We ran DFT (LDA) on LiPCl<sub>6</sub> in R-3 and found that its depth of absorption at 30.4 nm by TDDFT is 304.3 nm, its depth of absorption at 58.4 nm by TDDFT is 9.9 nm, its reflectance at 30.4 nm by TDDFT is 0.43 %, its reflectance at 58.4 nm by TDDFT is 12.3 % and its depth of absorption at 30.4 nm over that at 58.4 nm is 30.8.

We ran DFT-r2SCAN on WRe<sub>2</sub>Al in Fm-3m and found that its depth of absorption at 30.4 nm by TDDFT is 40.8 nm, its depth of absorption at 58.4 nm by TDDFT is 6.8 nm, its reflectance at 30.4 nm by TDDFT is 0.11 % and its reflectance at 58.4 nm by TDDFT is 29.6 %.

When W2TcAlSi5 in Fmm2 is calculated with DFT (LDA), the depth of absorption at 30.4 nm by TDDFT is 29.6 nm, the depth of absorption at 58.4 nm by TDDFT is 15.1 nm, the reflectance at 30.4 nm by TDDFT is 0.20 % and the reflectance at 58.4 nm by TDDFT is 39.8 %.

We ran DFT (LDA) on Tc<sub>3</sub>C in R-3m and found that its depth of absorption at 30.4 nm by TDDFT is 12.8 nm, its depth of absorption at 58.4 nm by TDDFT is 4.5 nm, its reflectance at 30.4 nm by TDDFT is 0.91 % and its reflectance at 58.4 nm by TDDFT is 38.2 %.

When Re<sub>2</sub>Al in I4/mmm is calculated with DFT-r2SCAN, the depth of absorption at 30.4 nm by TDDFT is 51.3 nm, the depth of absorption at 58.4 nm by TDDFT is 6.3 nm, the reflectance at 30.4 nm by TDDFT is 0.28 % and the reflectance at 58.4 nm by TDDFT is 31.1 %.

When ZrBeB<sub>4</sub> in Cmmm is calculated with DFT (LDA), the depth of absorption at 30.4 nm by TDDFT is 12.2 nm, the depth of absorption at 58.4 nm by TDDFT is 10.1 nm, the reflectance at 30.4 nm by TDDFT is 3.02 % and the reflectance at 58.4 nm by TDDFT is 29.2 %.

When Ta<sub>3</sub>Mo<sub>2</sub>Rh<sub>3</sub>Si<sub>4</sub> in Pm is calculated with DFT (LDA), the depth of absorption at 30.4 nm by TDDFT is 9.5 nm, the depth of absorption at 58.4 nm by TDDFT is 8.6 nm, the reflectance at 30.4 nm by TDDFT is 1.74 % and the reflectance at 58.4 nm by TDDFT is 29.6 %.

When Zr2Re6Pt in Immm is calculated with DFT (LDA), the depth of absorption at 30.4 nm by TDDFT is 17.9 nm, the depth of absorption at 58.4 nm by TDDFT is 5.7 nm, the reflectance at 30.4 nm by TDDFT is 0.71 % and the reflectance at 58.4 nm by TDDFT is 31.6 %.

We ran DFT-r2SCAN on BaPt2 in Fd-3m and found that its depth of absorption at 30.4 nm by TDDFT is 15.9 nm, its depth of absorption at 58.4 nm by TDDFT is 4.8 nm, its reflectance at 30.4 nm by TDDFT is 1.51 % and its reflectance at 58.4 nm by TDDFT is 19.5 %.

When Li<sub>2</sub>BeSiS<sub>4</sub> in I-4 is calculated with DFT (LDA), the depth of absorption at 30.4 nm by TDDFT is 375.7 nm, the depth of absorption at 58.4 nm by TDDFT is 21.7 nm, the reflectance at 30.4 nm by TDDFT is 0.20 %, the reflectance at 58.4 nm by TDDFT is 8.7 % and the depth of absorption at 30.4 nm over that at 58.4 nm is 17.3.

We ran DFT-r2SCAN on Ru<sub>2</sub>Ir<sub>7</sub>C in R3m and found that its depth of absorption at 30.4 nm by TDDFT is 14.2 nm, its depth of absorption at 58.4 nm by TDDFT is 3.5 nm, its reflectance at 30.4 nm by TDDFT is 2.4 % and its reflectance at 58.4 nm by TDDFT is 32.5 %.

When NaEuCl<sub>4</sub> in P-1 is calculated with DFT (LDA), the depth of absorption at 30.4 nm by TDDFT is 51.3 nm, the depth of absorption at 58.4 nm by TDDFT is 14.0 nm, the reflectance at 30.4 nm by TDDFT is 0.41 %, the reflectance at 58.4 nm by TDDFT is 5.0 % and the depth of absorption at 30.4 nm over that at 58.4 nm is 3.7.

When MgBeCl4 in I-4 is calculated with DFT (LDA), the depth of absorption at 30.4 nm by TDDFT is 386.7 nm, the depth of absorption at 58.4 nm by TDDFT is 12.7 nm, the reflectance at 30.4 nm by TDDFT is 0.25 %, the reflectance at 58.4 nm by TDDFT is 7.6 % and the depth of absorption at 30.4 nm over that at 58.4 nm is 30.4.

When ReMnB<sub>4</sub> in P-6m2 is calculated with DFT (LDA), the depth of absorption at 30.4 nm by TDDFT is 37.6 nm, the depth of absorption at 58.4 nm by TDDFT is 5.8 nm, the reflectance at 30.4 nm by TDDFT is 0.88 % and the reflectance at 58.4 nm by TDDFT is 41.8 %.

We ran DFT (LDA) on LiGdS2 in R-3m and found that its depth of absorption at 30.4 nm by TDDFT is 32.0 nm, its depth of absorption at 58.4 nm by TDDFT is 25.5 nm, its reflectance at 30.4 nm by TDDFT is 0.48 %, its reflectance at 58.4 nm by TDDFT is 2.8 % and its depth of absorption at 30.4 nm over that at 58.4 nm is 1.3.

We ran DFT (LDA) on LiBC (lithium borocarbide) in P6<sub>3</sub>/mmc and found that its depth of absorption at 30.4 nm by TDDFT is 41.9 nm, its depth of absorption at 58.4 nm by TDDFT is 9.5 nm, its reflectance at 30.4 nm by TDDFT is 0.63 % and its reflectance at 58.4 nm by TDDFT is 18.2 %.

When LiBaCl<sub>3</sub> in Pm-3m is calculated with DFT-r2SCAN, the depth of absorption at 30.4 nm by TDDFT is 100.7 nm, the depth of absorption at 58.4 nm by TDDFT is 6.4 nm, the reflectance at 30.4 nm by TDDFT is 0.56 %, the reflectance at 58.4 nm by TDDFT is 19.8 % and the depth of absorption at 30.4 nm over that at 58.4 nm is 15.8.

When Cs<sub>2</sub>LiVCl<sub>6</sub> in Fm-3m is calculated with DFT (LDA), the depth of absorption at 30.4 nm by TDDFT is 122.5 nm, the depth of absorption at 58.4 nm by TDDFT is 8.9 nm, the reflectance at 30.4 nm by TDDFT is 0.35 %, the reflectance at 58.4 nm by TDDFT is 15.0 % and the depth of absorption at 30.4 nm over that at 58.4 nm is 13.8.

We ran DFT-r2SCAN on willemite-II silicon nitride in I-43d and found that its depth of absorption at 30.4 nm by TDDFT is 28.7 nm, its depth of absorption at 58.4 nm by TDDFT is 5.9 nm, its reflectance at 30.4 nm by TDDFT is 1.06 % and its reflectance at 58.4 nm by TDDFT is 38.5 %.

When RuRhSi<sub>2</sub> in P2<sub>1</sub> is calculated with DFT (LDA), the depth of absorption at 30.4 nm by TDDFT is 19.9 nm, the depth of absorption at 58.4 nm by TDDFT is 7.9 nm, the reflectance at 30.4 nm by TDDFT is 1.05 % and the reflectance at 58.4 nm by TDDFT is 26.3 %.

We ran DFT (LDA) on Re<sub>2</sub>Pt<sub>4</sub>Si in P4/mmm and found that its depth of absorption at 30.4 nm by TDDFT is 13.7 nm, its depth of absorption at 58.4 nm by TDDFT is 5.0 nm, its reflectance at 30.4 nm by TDDFT is 1.38 % and its reflectance at 58.4 nm by TDDFT is 25.1 %.

We ran DFT-r2SCAN on Pt3Cd in Cmmm and found that its depth of absorption at 30.4 nm by TDDFT is 9.2 nm, its depth of absorption at 58.4 nm by TDDFT is 4.9 nm, its reflectance at 30.4 nm by TDDFT is 2.6 % and its reflectance at 58.4 nm by TDDFT is 19.0 %.

When CaHfRh<sub>4</sub>Si<sub>4</sub> in P4/mmm is calculated with DFT (LDA), the depth of absorption at 30.4 nm by TDDFT is 14.6 nm, the depth of absorption at 58.4 nm by TDDFT is 12.9 nm, the reflectance at 30.4 nm by TDDFT is 1.44 % and the reflectance at 58.4 nm by TDDFT is 11.9 %.

We ran DFT (LDA) on PtB (platinum monoboride) in P6<sub>3</sub>/mmc and found that its depth of absorption at 30.4 nm by TDDFT is 11.0 nm, its depth of absorption at 58.4 nm by TDDFT is 5.8 nm, its reflectance at 30.4 nm by TDDFT is 3.27 % and its reflectance at 58.4 nm by TDDFT is 24.2 %.

We ran DFT (LDA) on Li3PS4 in I-42m and found that its depth of absorption at 30.4 nm by TDDFT is 422.8 nm, its depth of absorption at 58.4 nm by TDDFT is 23.0 nm, its reflectance at 30.4 nm by TDDFT is 0.15 %, its reflectance at 58.4 nm by TDDFT is 7.1 % and its depth of absorption at 30.4 nm over that at 58.4 nm is 18.4.

We ran DFT (LDA) on InS (indium monosulfide) in Pnnm and found that its depth of absorption at 30.4 nm by TDDFT is 33.8 nm, its depth of absorption at 58.4 nm by TDDFT is 20.5 nm, its reflectance at 30.4 nm by TDDFT is 0.16 %, its reflectance at 58.4 nm by TDDFT is 3.3 % and its depth of absorption at 30.4 nm over that at 58.4 nm is 1.6.

When ThMoB4 in Cmmm is calculated with DFT (LDA), the depth of absorption at 30.4 nm by TDDFT is 20.3 nm, the depth of absorption at 58.4 nm by TDDFT is 8.5 nm, the reflectance at 30.4 nm by TDDFT is 1.36 % and the reflectance at 58.4 nm by TDDFT is 15.2 %.

We ran DFT (LDA) on LiHCl<sub>2</sub> in Pmn2<sub>1</sub> and found that its depth of absorption at 30.4 nm by TDDFT is 346.2 nm, its depth of absorption at 58.4 nm by TDDFT is 12.0 nm, its reflectance at 30.4 nm by TDDFT is 0.28 %, its reflectance at 58.4 nm by TDDFT is 8.8 % and its depth of absorption at 30.4 nm over that at 58.4 nm is 29.0.

We ran DFT (LDA) on tetragonal silicon disulfide and found that its depth of absorption at 30.4 nm by TDDFT is 317.6 nm, its depth of absorption at 58.4 nm by TDDFT is 19.7 nm, its reflectance at 30.4 nm by TDDFT is 0.24 %, its reflectance at 58.4 nm by TDDFT is 10.9 % and its depth of absorption at 30.4 nm over that at 58.4 nm is 16.1.

When CsAlCl<sub>4</sub> (cesium tetrachloroaluminate) in I4<sub>1</sub>/a is calculated with DFT (LDA), the depth of absorption at 30.4 nm by TDDFT is 216.6 nm, the depth of absorption at 58.4 nm by TDDFT is 13.1 nm, the reflectance at 30.4 nm by TDDFT is 0.27 %, the reflectance at 58.4 nm by TDDFT is 7.3 % and the depth of absorption at 30.4 nm over that at 58.4 nm is 16.6.

When cubic cesium calcium chloride is calculated with DFT (LDA), the depth of absorption at 30.4 nm by TDDFT is 52.6 nm, the depth of absorption at 58.4 nm by TDDFT is 14.7 nm, the reflectance at 30.4 nm by TDDFT is 0.55 %, the reflectance at 58.4 nm by TDDFT is 6.1 % and the depth of absorption at 30.4 nm over that at 58.4 nm is 3.6.

When MgSiAsP in I2<sub>1</sub>2<sub>1</sub>2<sub>1</sub> is calculated with DFT (LDA), the depth of absorption at 30.4 nm by TDDFT is 182.7 nm, the depth of absorption at 58.4 nm by TDDFT is 47.4 nm, the reflectance at 30.4 nm by TDDFT is 0.08 %, the reflectance at 58.4 nm by TDDFT is 3.8 % and the depth of absorption at 30.4 nm over that at 58.4 nm is 3.9.